Simulation summary

| compound | system | functional | remark | result |
|---|---|---|---|---|
| an extra Br atom in amorphous TiSi | in one cell, at the highest saddle of the easiest endless path, with nearby atoms Ti 2.42, Ti 2.52, Ti 2.55, Si 2.56, Ti 2.56, Si 2.77, Ti 2.77 Å away, without zero-point energy | RPBE on rescaled r2SCAN geometries | not checked against measurements; an unconverged hop may be higher; the chain of hops may not join up in DFT; for H in metallic glasses such barriers are mostly above the measured ones; a learned potential made the glass | per-atom permeation barrier relative to gaseous Br2 3.11 eV |
| excess fluorine atom in a-Cu50Ta50 | in one cell, at the highest saddle of the easiest endless path, with nearby atoms Cu 2.04, Ta 2.07, Ta 2.17, Cu 2.25 Å away, without zero-point energy | RPBE on rescaled r2SCAN geometries | not checked against measurements; for H in metallic glasses such barriers are mostly above the measured ones; a learned potential made the glass | per-atom permeation barrier relative to gaseous F2 -0.51 eV; activation energy for diffusion 1.66 eV |
| excess chlorine atom in a-Mo2C | in one cell, at the highest saddle of the easiest endless path, with nearby atoms Mo 2.22, Mo 2.29, Mo 2.29, Mo 2.48, Mo 2.62 Å away, without zero-point energy | RPBE on rescaled r2SCAN geometries | not checked against measurements; an unconverged hop may be higher; for H in metallic glasses such barriers are mostly above the measured ones; a learned potential made the glass | per-atom permeation barrier relative to gaseous Cl2 5.10 eV |
| excess carbon atom in a-Ta4N | mean of the supercells, without zero-point correction | r2SCAN | not checked against measurements; a cell of the glass isn't fully settled; the settled glass's own saddles weren't calculated, which makes the barrier unsure; for H in metallic glasses such barriers are mostly above the measured ones; a learned potential made the glass | activation energy of permeation per atom, from diamond 0.81 eV |
| excess sulfur atom in a-TaN | in one cell, at the highest saddle of the easiest endless path, with nearby atoms N 1.65, Ta 2.42, Ta 2.59, Ta 2.60, Ta 2.67, Ta 2.86, Ta 3.05, Ta 3.07 Å away, without zero-point energy | PBEsol on rescaled r2SCAN geometries | not checked against measurements; the glass itself settled at a saddle, which makes this unsure; for H in metallic glasses such barriers are mostly above the measured ones; a learned potential made the glass | permeability activation energy EΦ per atom referenced to ³S2(g) 1.72 eV |
| excess carbon atom in a-W64B20N16 | in one cell, at the highest saddle of the easiest endless path, with nearby atoms B 1.57, B 1.66, W 2.07, W 2.09, W 2.18 Å away, without zero-point energy | r2SCAN | not checked against measurements; a cell of the glass isn't fully settled; the settled glass's own saddles weren't calculated, which makes the barrier unsure; an unconverged hop may be higher; for H in metallic glasses such barriers are mostly above the measured ones; a learned potential made the glass | activation energy of permeation per atom, from diamond 2.17 eV; activation energy for diffusion 2.44 eV |
| excess nitrogen atom in a-TaC | mean of the supercells, without zero-point correction | RPBE on rescaled r2SCAN geometries | not checked against measurements; a cell of the glass isn't fully settled; the settled glass's own saddles weren't calculated, which makes the barrier unsure; the chain of hops may not join up in DFT; an unconverged hop may be higher; for H in metallic glasses such barriers are mostly above the measured ones; a learned potential made the glass | per-atom permeation barrier relative to gaseous N2 2.17 eV |
| excess nitrogen atom in a-Ru80P20 | mean of the supercells, without zero-point correction | RPBE on rescaled r2SCAN geometries | not checked against measurements; for H in metallic glasses such barriers are mostly above the measured ones; a learned potential made the glass | per-atom permeation barrier relative to gaseous N2 2.01 eV; activation energy for diffusion 1.19 eV |
| an extra F atom in amorphous Ti47N33O20 | in one cell, at the highest saddle of the easiest endless path, with nearby atoms Ti 1.94, Ti 1.97, Ti 2.01 Å away, without zero-point energy | r2SCAN | not checked against measurements; the glass itself settled at a saddle, which makes this unsure; for H in metallic glasses such barriers are mostly above the measured ones; a learned potential made the glass | per-atom permeation barrier relative to gaseous F2 -2.06 eV |
| excess hydrogen atom in a-TaC | single supercell, highest saddle of the minimax percolating path, d(C) = 1.41 Å, d(Ta) = 1.94, 1.95, 2.36 Å, ZPE-uncorrected | r2SCAN | not checked against measurements; for H in metallic glasses such barriers are mostly above the measured ones; a learned potential made the glass | per-atom permeation barrier relative to gaseous H2 1.10 eV; activation energy for diffusion 1.47 eV |
| excess oxygen atom in a-Ni50Zr50 | in one cell, at the highest saddle of the easiest endless path, with nearby atoms Ni 1.99, Zr 2.08, Zr 2.21, Zr 2.46, Zr 2.50 Å away, without zero-point energy | RPBE on rescaled r2SCAN geometries | not checked against measurements; for H in metallic glasses such barriers are mostly above the measured ones; a learned potential made the glass | permeability activation energy EΦ per atom referenced to ³O2(g) -2.83 eV |
| excess chlorine atom in a-TiSi | in one cell, at the highest saddle of the easiest endless path, with nearby atoms Ti 2.27, Ti 2.32, Ti 2.34, Ti 2.51, Si 2.60 Å away, without zero-point energy | r2SCAN | not checked against measurements; for H in metallic glasses such barriers are mostly above the measured ones; a learned potential made the glass | per-atom permeation barrier relative to gaseous Cl2 2.48 eV |